Simulation summary

* bcc W(110) with a single F adatom per supercell, 114 Å² surface cell: PBEsol + Boltzmann transport (remark: the same calculation in r2SCAN missed its lab check) diffuseness 1 - p of electron scattering (share of drift momentum lost, 0 if specular) 0.254, added resistivity times thickness per surface of a thick film (averaged over current directions) 3.41 μΩ cm nm, added resistivity times thickness per surface of a thick film (current along [001]) 4.04 μΩ cm nm, added resistivity times thickness per surface of a thick film (current along [1-10]) 2.78 μΩ cm nm, diffuse-scattering cross-section per defect 22.1 Å², rise in resistivity times thickness over the clean surface's, scaled to one defect per nm² 2.97 μΩ cm nm
* Al-terminated θ-CuAl2(110) under a thin melt-quenched Ta layer, layer of 26 atoms per nm², mean of 2 samples, cut with its top layer 1.35 Å above the next (Al) layer, termination variant 1, 163 Å² surface cell: r2SCAN + Boltzmann transport (remark: this method missed its lab check on pure metals; a learned potential made the layer; so thin a layer can crystallize, which makes the result depend on the cell) diffuseness 1 - p of electron scattering (share of drift momentum lost, 0 if specular) 0.936, added resistivity times thickness per surface of a thick film (averaged over current directions) 12.26 μΩ cm nm, added resistivity times thickness per surface of a thick film (current along [001]) 11.00 μΩ cm nm, added resistivity times thickness per surface of a thick film (current along [1-10]) 13.52 μΩ cm nm
* Al/Cu-terminated C2/m CuAl(100) with a flat, clean surface, primitive surface cell, cell with β = 125°: r2SCAN + Boltzmann transport (remark: this method missed its lab check on pure metals) diffuseness 1 - p of electron scattering (share of drift momentum lost, 0 if specular) 0.290, added resistivity times thickness per surface of a thick film (averaged over current directions) 5.91 μΩ cm nm, added resistivity times thickness per surface of a thick film (current along [010]) 4.54 μΩ cm nm, added resistivity times thickness per surface of a thick film (current along [001]) 7.25 μΩ cm nm, diffuseness 1 - p of electron scattering (share of drift momentum lost, 0 if specular) (before relaxation) 0.257, added resistivity times thickness per surface of a thick film (if it were fully diffuse) 20.40 μΩ cm nm
* fluorite-structured CoSi2(111)-Si surface with 1 Ru adatom/cell, cut with its top layer 0.77 Å above the next (Co) layer, 147 Å² surface cell: r2SCAN + Boltzmann transport (remark: this method missed its lab check on pure metals) diffuseness 1 - p of electron scattering (share of drift momentum lost, 0 if specular) 0.705, added resistivity times thickness per surface of a thick film 13.30 μΩ cm nm, diffuse-scattering cross-section per defect 57.4 Å², rise in resistivity times thickness over the clean surface's, scaled to one defect per nm² 10.84 μΩ cm nm
* fcc Ir(100) roughened by a compact island of about half a monolayer of its own atoms, 118 Å² surface cell: LAK + Boltzmann transport (remark: the same calculation in r2SCAN missed its lab check) diffuseness 1 - p of electron scattering (share of drift momentum lost, 0 if specular) 0.787, added resistivity times thickness per surface of a thick film 5.91 μΩ cm nm
* thin melt-quenched TiN film on fcc Cu(100), layer of 45 atoms per nm², mean of 2 samples, 102 Å² surface cell: LAK + Boltzmann transport (remark: the same calculation in r2SCAN missed its lab check; a learned potential made the layer; so thin a layer can crystallize, which makes the result depend on the cell) diffuseness 1 - p of electron scattering (share of drift momentum lost, 0 if specular) 0.980, added resistivity times thickness per surface of a thick film 11.18 μΩ cm nm
* L12 Al3Zr(111) under a thin melt-quenched SiO2 layer, layer of 39 atoms per nm², mean of 2 samples, 116 Å² surface cell: r2SCAN + Boltzmann transport (remark: this method missed its lab check on pure metals; a learned potential made the layer; a wider cell would probably scatter more) diffuseness 1 - p of electron scattering (share of drift momentum lost, 0 if specular) 0.633, added resistivity times thickness per surface of a thick film 11.11 μΩ cm nm
* fcc Rh(100) roughened by a two-layer-high mound of about one monolayer of its own atoms, 116 Å² surface cell: r2SCAN + Boltzmann transport (remark: this method missed its lab check) diffuseness 1 - p of electron scattering (share of drift momentum lost, 0 if specular) 0.962, added resistivity times thickness per surface of a thick film 6.40 μΩ cm nm
* D022 Al3Hf(112) with a flat, clean surface, primitive surface cell: PBEsol+SOC + Boltzmann transport (remark: the same calculation in r2SCAN missed its lab check on pure metals) diffuseness 1 - p of electron scattering (share of drift momentum lost, 0 if specular) 0.710, added resistivity times thickness per surface of a thick film (averaged over current directions) 18.99 μΩ cm nm, added resistivity times thickness per surface of a thick film (current along [11-1]) 20.19 μΩ cm nm, added resistivity times thickness per surface of a thick film (current along [1-10]) 17.74 μΩ cm nm, diffuseness 1 - p of electron scattering (share of drift momentum lost, 0 if specular) (before relaxation) 0.701, added resistivity times thickness per surface of a thick film (if it were fully diffuse) 26.73 μΩ cm nm
* C-covered IrAl(110) (CsCl structure type), 7.9 C atoms nm⁻², random deposition followed by annealing, mean of 2 samples, 101 Å² surface cell: PBEsol+SOC + Boltzmann transport (remark: the same calculation in r2SCAN missed its lab check on pure metals; a wider cell would probably scatter more) diffuseness 1 - p of electron scattering (share of drift momentum lost, 0 if specular) 0.444, added resistivity times thickness per surface of a thick film (averaged over current directions) 19.28 μΩ cm nm, added resistivity times thickness per surface of a thick film (current along [001]) 15.65 μΩ cm nm, added resistivity times thickness per surface of a thick film (current along [1-10]) 22.80 μΩ cm nm
* Os2Al3-type Ru2Al3(110) with one adsorbed H atom per cell, 155 Å² surface cell: LAK + Boltzmann transport (remark: the same calculation in r2SCAN missed its lab check on pure metals) diffuseness 1 - p of electron scattering (share of drift momentum lost, 0 if specular) 0.559, added resistivity times thickness per surface of a thick film (averaged over current directions) 28.66 μΩ cm nm, added resistivity times thickness per surface of a thick film (current along [1-10]) 19.03 μΩ cm nm, added resistivity times thickness per surface of a thick film (current along [001]) 38.31 μΩ cm nm, diffuse-scattering cross-section per defect 23.6 Å², rise in resistivity times thickness over the clean surface's, scaled to one defect per nm² 12.08 μΩ cm nm
* Pmmn Cu3Al(100) roughened by 0.5 monolayer of its own atoms on random lattice sites, mean of 2 samples, 92 Å² surface cell, with the a axis shorter than b: r2SCAN + Boltzmann transport (remark: this method missed its lab check on pure metals) diffuseness 1 - p of electron scattering (share of drift momentum lost, 0 if specular) 0.694, added resistivity times thickness per surface of a thick film (averaged over current directions) 11.61 μΩ cm nm, added resistivity times thickness per surface of a thick film (current along [001]) 10.93 μΩ cm nm, added resistivity times thickness per surface of a thick film (current along [010]) 12.28 μΩ cm nm